First-principles data

With PET-OMat-S (machine-learned potential), we obtain for KMgNdHg (F-43m) an E_form of 0.03 eV atom⁻¹.
Calculations on SrPbRu2O6 (I-42m) with PBE (remark: doubtful: it includes the strain energy of another functional's geometry) yield an E_form of -1.37 eV atom⁻¹.
Calculations on a sheet of Ti2S3Se with r2SCAN yield an E_form of -1.45 eV atom⁻¹.
Calculations on SnGeBi2Sb2Te8 (P2) with r2SCAN (remark: doubtful: it includes the strain energy of another functional's geometry) yield an E_form of -0.08 eV atom⁻¹.
With PET-MAD-S 1.6 (machine-learned potential), we obtain for AgAl (Cmmm) an E_form of 0.02 eV atom⁻¹.
Calculations on WSSe (R3m) with r²SCAN+D3(BJ) yield an E_form of -0.79 eV atom⁻¹.
Calculations on Ba3HfPb2O9 (P4/mmm) with MACE-MPA-0 (machine-learned potential) yield an E_form of -2.39 eV atom⁻¹.
Calculations on Sn2Si3O10 (C2) with MACE-MPA-0 (machine-learned potential) yield an E_form of -2.34 eV atom⁻¹.
Calculations on Sn3Pb3C4Ge2 (P3m1) with r²SCAN+rVV10 (remark: doubtful: it includes the strain energy of another functional's geometry) yield an E_form of 0.94 eV atom⁻¹.
Calculations on silver gallium disulfide (AgGaS2) (P-4m2) with PBEsol yield an E_form of -0.49 eV atom⁻¹. As measured, AgGaS2 (I-42d) has a formation enthalpy of -302.8 kJ/mol (298 K, EMF).
With PBE+U, we obtain for AgNiTaO4 (P4322) an E_form of -1.95 eV atom⁻¹.
Calculations on Zr3VB4 (Pm) with PBEsol (remark: doubtful: it includes the strain energy of another functional's geometry) yield an E_form of -0.69 eV atom⁻¹.
Calculations on SrMgCuP2 (P3m1) with MACE-MPA-0 (machine-learned potential) yield an E_form of -0.69 eV atom⁻¹.
With PBE, we obtain for Ni6AlBi (Pmm2) an E_form of -0.11 eV atom⁻¹.
Calculations on Na3As-type trilithium phosphide with PBEsol yield an E_form of -0.71 eV atom⁻¹.
With revPBE, we obtain for aluminum orthotantalate (AlTaO4) (P-4m2) (remark: doubtful: it includes the strain energy of another functional's geometry) an E_form of -2.48 eV atom⁻¹.
With PET-OMat-S (machine-learned potential), we obtain for InAlN2 (P-6m2) an E_form of -0.33 eV atom⁻¹.
With LAK, we obtain for HfTi2MoSi4 (Pmm2) (remark: doubtful: it includes the strain energy of another functional's geometry) an E_form of -0.31 eV atom⁻¹.
With LDA, we obtain for 3C-carborundum an E_form of -0.28 eV atom⁻¹. In the lab, SiC (F-43m) shows a formation enthalpy of -62.7 kJ/mol, or -0.325 eV/atom (3C, 298 K).
With LDA, we obtain for AlB4P5 (Fmm2) (remark: doubtful: it includes the strain energy of another functional's geometry) an E_form of 0.41 eV atom⁻¹.
With PBE+U, we obtain for MgZnCr3O8 (P63mc) an E_form of -2.15 eV atom⁻¹.
Calculations on GePbCSn (R3m) with LDA yield an E_form of 0.85 eV atom⁻¹.
Calculations on Pb2TiFeO6 (P4/mmm) with PBEsol yield an E_form of -1.78 eV atom⁻¹.
With r2SCAN, we obtain for Zr3TiSe8 (Pmm2) an E_form of -1.38 eV atom⁻¹.
Calculations on Ti8O13 (R-3) with PBE yield an E_form of -2.95 eV atom⁻¹.
Calculations on antiperovskite Ca3PbO (Pm-3m) with PBEsol yield an E_form of -1.63 eV atom⁻¹.
Calculations on CuPt-ordered In2AsSb with PBE+D3(BJ) yield an E_form of -0.08 eV atom⁻¹.
Calculations on L21 Co2CrSi with PBE yield an E_form of -0.31 eV atom⁻¹.
With PBE, we obtain for lutetium orthotantalate (LuTaO4) (P21) an E_form of -3.21 eV atom⁻¹.
Calculations on SbFeO3 (P4mm) with r2SCAN (remark: doubtful: it includes the strain energy of another functional's geometry) yield an E_form of -1.44 eV atom⁻¹.
Calculations on Mg2Cd3Hg3Se8 (P222) with PBE yield an E_form of -0.61 eV atom⁻¹.
Calculations on Zr2NbN3 (Cmcm) with TPSS (remark: doubtful: it includes the strain energy of another functional's geometry) yield an E_form of -1.59 eV atom⁻¹.